Calculated properties

Formula; Symmetry; System; Method; Remark; Result
rutile TiO2; P42/mnm; Pd on Ti's site, charge -2, spin 1, about D2h symmetry, nucleus: O with 3 Ti at 1.95 to 1.96 Å, 4.55 Å from the atom with the most spin, mean of 2 alike; PBEsol on HSE06 geometries; -; "¹⁷O isotropic hyperfine coupling constant -1.04 MHz; ¹⁷O dipolar hyperfine coupling T (A∥ = a_iso + 2T) -0.58 MHz; electric quadrupole interaction constant eQV_zz/h of O-17 0.84 MHz; ∫(ρ↑ − ρ↓) dV over the atom's Voronoi cell 0.007 electrons"
monoclinic gallium oxide; -; complex of a substitutional Fe impurity at the Ga site and a substitutional Ca impurity at the Ga site (Fe_Ga–Ca_Ga), charge -1, spin 5/2, on the Ga site with 6 O at a mean 2.00 Å and the Ga site with 6 O at a mean 2.00 Å, about C1 symmetry, nucleus: O with 3 Ga at 1.85 to 2.11 Å and 1 Fe at 2.08 Å, 2.08 Å from the atom with the most spin; r2SCAN on HSE06 geometries; in a test radical the isotropic part was over 25% off the all-electron value; "¹⁷O isotropic hyperfine coupling constant -11.1 MHz; ¹⁷O dipolar hyperfine coupling T (A∥ = a_iso + 2T) -3.12 MHz"
monoclinic (P21/c) HfO2 with Mg on 3.12% of the cation sites, compensating vacancies on 1.56% of the O sites and uncompensated vacancies on 1.56% of the O sites; -; stress-free, one quasi-random Hf31MgO62 cell; r2SCAN+rVV10; -; "β angle 99.3 degrees; volume per cation 34.14 Å³"
nickel monoaluminide; #221; Fe_Ni at the (110) APB, 1/2[11̄1] shift, after a sideways translation away from the ideal geometry; RPBE on r2SCAN geometries; not checked against measurements; segregation energy to the near-fault site favored by r2SCAN, though not by this method, with negative values indicating binding 0.000 eV
wet-etch step in which NH₃ in water breaks the Mo-O bond of the MoO₃ cluster model MoO₂(OH)-OMoO₂OH; -; 1 M etchant, 3 more waters treated explicitly, bond from the metal to the incoming group forms first; PBE0-D3(BJ)/SMD//B3LYP-D4; "this method missed its lab check; the change with temperature is unreliable; B3LYP-D4 and ωB97M-V disagree, so the saddle may be misplaced; the metal has fewer neighbors than in many solids, so may react far more easily than its film; the metal may hold too few waters; ωB97M-V's barriers on metals are below measured ones; forms with a further bridge, which can be much lower, were left out"; log₁₀(k_TST/s⁻¹) per bond (80 °C, [etchant] = 1 M) -0.4
organosilicate glass (SiCOH) with one methyl group to three Si (modelled as Si30C10O55H30); -; reaction Si-CH3 + H2S → Si-SH + CH4 of one molecule with one Si-CH3 bond, at one 1.84 Å bond picked as typical, with the attacked Si bonded to 3 O and 1 C, and the leaving C to 3 H and 1 Si at angles of 107°, 113° and 114° to the bond; transition-state theory on r2SCAN+rVV10; "not checked against measurements; the glass is a bond-switching model; may be several orders of magnitude too high; no tunnelling or back reaction"; "log₁₀ k (k in s⁻¹, from the reactant complex, 25 °C) -33.8; base-10 logarithm of the per-bond reaction rate in s⁻¹ under equilibrium with the gas phase (p = 1 bar, T = 25 °C) -34.0"
elementary step Ir(cyclo[CCH₂CH₂CHCHCH₂CH₂CH])(ads) → Ir(ads) + cyclo[CCH₂CH₂CHCHCH₂CH₂CH](ads) on Ir(111) at an N precoverage of 3.9 nm⁻²; -; slab area 1.03 × 10⁻¹⁴ cm² per cell; rev-vdW-DF2; "this method puts whole depositions too far uphill; the layer rearranges into a higher form than its reference, and a lower one may exist"; reaction energy for separately adsorbed reactants and products 1.52 eV
hafnium nitride; #225; Ga diffusing by the vacancy mechanism, N-site substitutional–vacancy pair, vacancy also on the N site; r2SCAN; not checked against measurements; vacancy–solute binding energy, positive for attraction 0.22 eV
baddeleyite-type hafnium oxide; -; complex of a substitutional Sn impurity at the Hf site and a substitutional Al impurity at the Hf site (Sn_Hf–Al_Hf), charge 0, spin 1/2, about C1 symmetry, nucleus: O with 1 Al at 2.11 Å, 1 Hf at 2.28 Å and 1 Sn at 2.28 Å, with the most spin; r2SCAN on HSE06 geometries; a lower, rearranged state exists; "electric quadrupole interaction constant eQV_zz/h of O-17 -12.3 MHz; ∫(ρ↑ − ρ↓) dV over the atom's Voronoi cell 0.786 electrons"
Gd:Hf₀.₇₅Zr₀.₂₅O₂ in the non-polar Pbcn phase, with Gd on 6.25% of cation sites and compensating V_O on 1.56% of O sites; -; fully relaxed Hf₂₃Zr₇Gd₂O₆₃ supercell, one special quasi-random structure; HSE06 on r2SCAN+rVV10 geometries; "not checked against measurements; 4f levels left out"; calculated band gap Eg (counting any defect levels) 5.12 eV
non-crystalline Ga-Zn oxide of metal composition Ga:Zn = 2:1; -; "Ga atom (bonded to 4 O; 3.79 Å from the defect) at an O vacancy (charge +2; the missing O was bonded to 2 Ga and 1 Zn; nearest metals Ga at 2.0 Å, Ga at 2.4 Å, Zn at 2.9 Å, Ga at 3.0 Å and Zn at 3.7 Å)"; r2SCAN; "such values missed their lab check; a learned potential made the glass; includes a lasting rearrangement of the glass"; "⁷¹Ga QCC (C_Q) -17.9 MHz; quadrupolar asymmetry parameter ηQ 0.24"
InGaZnO4 (R3m) with Lu on 11.1% of the Ga sites (1.4×10²¹ cm⁻³); -; crystal with Ga and Zn in separate layers, periodic array of neutral dopants, at the undoped r2SCAN lattice, no spin-orbit coupling; TASK on r2SCAN geometries; the same calculation in HSE06 missed its lab check; calculated change in Eg with doping (host-like valence edge to host-like conduction edge) 0.108 eV
hafnium silicate; #141; complex of a substitutional La impurity at the Hf site and a substitutional Al impurity at the Si site (La_Hf–Al_Si), charge -1, spin 1/2, about C1 symmetry, nucleus: Hf with 8 O at 2.05 to 2.30 Å, 2.05 Å from the atom with the most spin; PBEsol on HSE06 geometries; the isotropic part lacks core polarization; "¹⁷⁷Hf Fermi contact hyperfine interaction -13.7 MHz; dipolar ¹⁷⁷Hf hyperfine coupling constant T (A∥ = a_iso + 2T) -0.02 MHz"
an extra Au atom in amorphous Ru46W28N26; -; relaxed from the largest voids, mean over sites; r2SCAN; a learned potential made the glass; "net Bader charge on Au in the relaxed resting position -0.45 e; Bader volume of Au at its equilibrium site 19.6 Å³; magnetic moment on Au at its relaxed site 0 μB; relaxed NN distance around Au 2.54 Å"
reaction HI* → H* + I* on Mo(110) precovered with 1.7 PhEt per nm²; -; 1.75 nm² cell, PhEt: ethylbenzene; optB88-vdW//rev-vdW-DF2; "not checked against measurements; the search may have missed a lower arrangement of the layer"; reaction energy for separately adsorbed reactants and products -2.52 eV
Ga7AlAs8; F-43m; interstitial Ru, an ordered alloy, in the growth that favours it most, with chemical potentials relative to the elements of -0.6 eV for Ru; r2SCAN with HSE06 band edges; "a lower state may be missing; not checked against measurements"; "E_form at the VBM (q = +2) 2.43 eV; E_form at the VBM (q = +1) 2.71 eV; E_form at the VBM (q = 0) 3.32 eV; E_form at the VBM (q = -1) 5.22 eV; E_form at the VBM (q = -2) 6.72 eV; formation energy with the Fermi level at midgap 3.32 eV"
non-crystalline Ga-Zn oxide of metal composition Ga:Zn = 1:5; -; "Zn atom (with a share of the trapped electrons; neighbours O at 1.99, 2.02 and 2.31 Å; nearest metal Zn at 2.42 Å; 3.27 Å from the defect) at interstitial H (charge -1; as a hydroxyl; nearest metals Zn at 2.5 Å, Zn at 2.5 Å, Zn at 3.3 Å, Zn at 3.4 Å and Zn at 3.6 Å)"; LAK ΔSCF on r2SCAN geometries; "not checked against measurements; a learned potential made the glass; it may ionize in a larger cell; metals trap two of the electrons, and in HSE06 such forms are almost never as stable as charge +1; without the cell's charged background, about 0.2 eV higher per unit of positive charge"; core-electron binding energy shift ΔCEBE of Zn 2p from the Zn mean in the defect-free film -0.23 eV
non-crystalline Ga-Zn oxide of metal composition Ga:Zn = 5:1; -; "O atom (bonded to 2 Ga and 1 Zn; 3.32 Å from the defect) at an O vacancy holding one H (charge +1; as H on metal; the missing O was bonded to 3 Ga; nearest metals Ga at 1.6 Å, Ga at 2.0 Å, Ga at 3.0 Å, Ga at 3.1 Å and Zn at 3.3 Å)"; r2SCAN; "not checked against measurements; a learned potential made the glass; includes a lasting rearrangement of the glass; without the cell's charged background, about 0.2 eV higher per unit of positive charge; with the core hole its sign may differ"; "initial-state chemical shift of the O 1s binding energy from its mean in the defect-free film -0.31 eV; initial-state oxygen 1s core-electron binding energy minus that of the same atom without the defect -0.21 eV"
4H-silicon carbide; -; complex of a substitutional P impurity at the Si site and a substitutional Mg impurity at the Si site (P_Si–Mg_Si), 4H, q = -1, C1 defect symmetry; RPBE at r2SCAN's lattice; -; smallest bond length r(P–C) at the defect centre 1.741 Å
reactant complex of the gas-phase abstraction Ru(chd)(CO)3 + O → Ru(cyclo[CH2CHCHCHCHCH])(CO)3 + OH; -; "triplet; chd: 1,3-cyclohexadiene"; ωB97X-D3(BJ); -; "carbon–hydrogen distance for the bond that the reaction cleaves 1.10 Å; Mayer bond order of the C–H bond broken in the reaction 0.92; d(O–H) for the bond formed by the reaction 2.29 Å; Mayer bond index of the O-H bond that the reaction creates 0.00"
atomic Al adsorbed on Rh(100); -; -; optB88-vdW//rev-vdW-DF2; the same calculation in rev-vdW-DF2 missed its lab check; E_f vs. bulk Al -1.82 eV
non-polar Pbcn phase of Hf₀.₅Zr₀.₅O₂ with 6.25% of the cations replaced by Mg and 12.5% by Ta; -; fully relaxed Hf₁₃Zr₁₃Ta₄Mg₂O₆₄ supercell, one special quasi-random structure; r2SCAN+rVV10; not checked against measurements; energy difference from the polar Pca2_1 phase, E − E(Pca2_1) 55.9 meV per formula unit
bare Ru(0001) slab; -; "O atom (bonded to C and Hf, and to Ru of the surface; one of 3 alike) of intact adsorbed Hf(OtBu)4, surface coverage 0.63 nm⁻²"; RPBE ΔSCF on r2SCAN+rVV10 geometries; its lab check passed, but had no case like this; O 1s BE (vs. EF, one-point calibration to experiment) 530.86 eV
Cl on O's site in amorphous InGaZnO4 of low density (5.24 g/cm³); -; charge +1, as a chloride ion, with Cl bonded to Zn at 2.33 Å, In at 2.72 Å, In at 2.83 Å; r2SCAN; "a learned potential made the glass; it settled at another place or with other bonds"; "highest harmonic wavenumber of the defect with the host atoms frozen 256 cm⁻¹; Bader effective charge of that Cl -0.69 e"
freestanding (111)-oriented nonpolar Pbcn Hf₀.₅Zr₀.₅O₂ thin film with a thickness of 8 cation layers; -; Miller indices referred to a 4.9 × 5.7 × 5.2 Å cell, alternating Hf and Zr planes, clean surface; r2SCAN+rVV10; "not checked against measurements; it may have no barrier to the lower form; only metastable"; "average bond length of 2-fold coordinated O at the surface with the higher vacuum level 1.98 Å; ⟨q_Bader⟩ of O bound to 2 cations at the higher-E_vac surface -1.26 e; average bond length of 3-fold coordinated O at the surface with the higher vacuum level 2.13 Å; ⟨q_Bader⟩ of O bound to 3 cations at the higher-E_vac surface -1.36 e"
reaction Al(C2H5)(acac)* → Al(acac)* + C2H5* on Al/Ru-terminated RuAl(110); -; acac: acetylacetonate; rev-vdW-DF2; -; "Al-C separation at the saddle point for the dissociating bond 2.46 Å; magnitude of the TS imaginary frequency with the slab atoms held fixed 136 cm⁻¹; q_ads(TS), net Bader charge 0.78 e; ZPE difference between transition state and initial state 0.06 eV"
the aqueous cleavage of the Si-N bond of SiF3-N(CH3)SiH3 (a cluster model of SiCN) by water; -; 3 further explicit waters, in pure water, associative path; ωB97M-V/SMD//B3LYP-D4; this method missed its lab check; "Gibbs free energy of association of the separated reactants into the reactant complex at 25 °C 23.2 kJ mol⁻¹; Gibbs energy of activation Δ‡G for TS1 measured from the isolated reactants (formation of the Si-O bond, 25 °C) 38.1 kJ mol⁻¹; Gibbs free energy at 25 °C of adduct intermediate Int1 referenced to the infinitely separated reactants 12.4 kJ mol⁻¹; Gibbs free energy of the second transition state (H transfer) relative to the separated reactants at 25 °C 40.9 kJ mol⁻¹; G(INT2, adduct) − G(separated reactants) at 25 °C -23.9 kJ mol⁻¹; Gibbs free energy of the product complex relative to the separated reactants at 25 °C -63.1 kJ mol⁻¹"
the second transition state in the aqueous cleavage of the Si-H bond of SiF3-H by OH⁻ with N(CH3)4⁺; -; "3 further explicit waters, etchant at 1 mol/L, its parts already together, associative path; at this point: Si-O forms"; B3LYP-D4/C-PCM; -; "distance between the central Si and the leaving H 1.492 Å; magnitude of the imaginary vibrational frequency 52 cm⁻¹; forming Si–O bond distance 2.976 Å; entering group–reaction centre–leaving group angle 77 degrees"
bixbyite In2O3; Ia-3; Cr migration by the interstitial mechanism, path: the lowest for long-range travel, charge +3; PBEsol; "depends on the cell's size; a rival form or path lies close; the supercell may bias an open shell's anisotropy; not checked against measurements"; "lowest slope of migration energy vs. tensile biaxial strain in the (001) plane among hop orientations -250 meV/%; highest slope of migration energy vs. tensile biaxial strain in the (001) plane among hop orientations 81 meV/%; minimum strain derivative of the migration barrier over orientations, uniaxial stress along [110] (tensile strain positive) -134 meV/%; max. dE_m/dε over orientations (uniaxial stress ∥ [110], tensile ε > 0) 138 meV/%"
Au_i in amorphous SiO₂; -; charge state 0, ground-state site in each structural model, averaged over models; r2SCAN; a learned potential made the glass; "Bader charge of Au 0.03 e; total magnetic moment 1 μB"
amorphous In-Ga-Zn oxide (In:Ga:Zn = 1:1:4); -; Zn atom (bonded to 4 O at 1.95 to 2.04 Å), defect-free, quenched sample 5; LAK on r2SCAN geometries; "such values missed their lab check; a learned potential made the glass; the sign means little, as η is near 1"; ⁶⁷Zn quadrupolar coupling constant C_Q -18.1 MHz
Cs adatom on free-standing 1H-MoSe₂ monolayer with a MoSe_6 vacancy, one Mo removed with all six nearest Se; -; -; r2SCAN+rVV10; "this method missed its lab check; the empty opening is metastable"; "E_sheet + E_free atom − E_sheet+atom at the most stable site 3.71 eV; energy at the top of the pass-through barrier, relative to the atom far from the sheet -2.41 eV; E_f at the lowest-energy site (μ_Cs = bulk Cs) -2.93 eV; E_f of the penetration transition state (μ_Cs = bulk Cs) -1.63 eV; energy of the lowest-energy site referenced to the adatom on the pristine sheet -1.88 eV; transition-state energy for passing through the sheet, relative to an adatom on the pristine sheet -0.57 eV"